Calculations on the (221) ordered VW$_{0.5}$Mo$_{0.5}$ surface (F$\bar{4}$3m) with r2SCAN yield a γ$_{surf}$ of 3.2 J/m2.

Calculations on the (011) ScPS$_{4}$ surface (P$\bar{1}$) with r²SCAN+rVV10 yield a γ$_{surf}$ of 0.2 J/m2.

Calculations on the (001) YIrSi surface (Pnma) with LDA yield a γ$_{surf}$ of 2.0 J/m2.

Calculations on the (210) half-Heusler NbCoSb surface (F$\bar{4}$3m) with r²SCAN+rVV10 yield a γ$_{surf}$ of 1.6 J/m2.

Calculations on the (111) IrCuB surface (Fdd2) with r2SCAN yield a γ$_{surf}$ of 1.9 J/m2.

With r2SCAN, we obtain for the (11-20) surface of Y8Sc18GaN27 (P3m1) a γ$_{surf}$ of 2.5 J/m2.

Calculations on the (112) Sr$_{2}$Sn surface (Pnma) with r²SCAN+rVV10 yield a γ$_{surf}$ of 0.7 J/m2.

Calculations on the (010) ordered Mg$_{0.5}$Zn$_{0.5}$S surface (Pna2$_{1}$) with r2SCAN yield a γ$_{surf}$ of 0.6 J/m2.